- AlIr [Pm-3m, No. 221], Mo diffusing by the vacancy mechanism, substituting for Ir, as a complex with a vacant Ir site: r²SCAN (remark: not checked against measurements; the ideal crystal is unstable in this method; a structure wasn't relaxed in its final electronic state; an upper bound; activation energies built on it missed their lab check) migration barrier in all three dimensions 5.03 eV, energy of the highest solute–vacancy exchange transition state above the lowest-energy solute–vacancy pair 4.56 eV
- a-GeO2, one triplet O2 molecule, lowest-energy solute site in one amorphous cell, centred 2.76 Å from the nearest atom of the solute-free host, minimum solute–host separation r(O–O) = 2.87 Å: PBE0-D3(BJ) on r²SCAN+rVV10 geometries (remark: not checked against measurements; a learned potential made the glass; the search can miss sites where the gas takes an electron or reacts) binding energy of the dissolved species in the host (free gas as zero, negative if bound) -0.15 eV
- *HCOOH → *CHOH + *O on Mo(321) predosed with chlorine to 7.2 atoms nm⁻², 1.11 nm² surface supercell: harmonic transition-state theory on RPBE//rev-vdW-DF2 (remark: the layer rearranges into a higher form than its reference, and a lower one may exist) lg(k_rev/s⁻¹) at 300 °C, site-normalised, unit coverages -0.1
- clean W(110) dosed with 14.2 F atoms per nm², one impact of a neutral 25 eV Ar atom, normal incidence, aimed 0.1 Å from the highest atom (F), path passing 0.08 Å from F 1.6 Å above the top and 1.37 Å from W at the top, slab at 0 K, depth below the host's highest atom (negative above): r²SCAN molecular dynamics (remark: one trajectory, not a mean) projectile depth after 79.3 fs -2.72 Å, projectile depth after 106.2 fs -3.17 Å, projectile depth after 132.3 fs -3.67 Å, projectile depth after 158.2 fs -4.18 Å
- HfZrO4 [Pc], Ta on Hf's site next to interstitial O, polar orthorhombic phase, Hf and Zr in alternate (001) planes, charge -2, spin 1/2, about C1 symmetry: HSE06 total hafnium spin population 0.04 electrons, total oxygen spin population 0.24 electrons, total tantalum spin population 0.69 electrons, total zirconium spin population 0.04 electrons
- organosilicate glass (SiCOH) with one methyl group to each Si (modelled as Si22C22O33H66), reaction Si-CH3 + H2S → Si-SH + CH4 of one molecule with one Si-CH3 bond, at one 1.84 Å bond picked as typical, with the attacked Si bonded to O at 1.62, O at 1.63, O at 1.63 and C at 1.84 Å, and the leaving C to 3 H and 1 Si at angles of 111°, 111° and 111° to the bond, at the transition state: r²SCAN+rVV10 (remark: the glass is a bond-switching model) imaginary-mode wavenumber with the rest of the host held rigid 588 cm-1, leaving-group distance d(Si–C_lg) at the attacked Si 2.17 Å, internuclear distance r between the attacked silicon and the sulfur of the attacking molecule 2.61 Å, S–H distance (S from the molecule, H the transferred atom) 1.84 Å, C(leaving)–H(transferred) distance 1.26 Å
- gas-phase dissociative electron attachment e⁻ + Ni(OH)(dmamp) → Ni(OH) + dmamp⁻, dmamp: 1-dimethylamino-2-methyl-2-propoxo: PBE0-D3(BJ)//ωB97X-D3(BJ) (remark: not checked against measurements) 0 K thermochemical threshold energy 2.58 eV
- bare GaAs(110) following chlorine adsorption, 17.7 × 10¹⁴ cm⁻² Cl added, removal of one surface atom as GaCl3(g), surface unit cell of 1.35 nm²: HSE06//r²SCAN+rVV10 (remark: not checked against measurements; a rebuilt layer, which a real surface needn't reach; an upper bound) E_rem, lowest value among the sites found, any ligands sourced from the surface 0.05 eV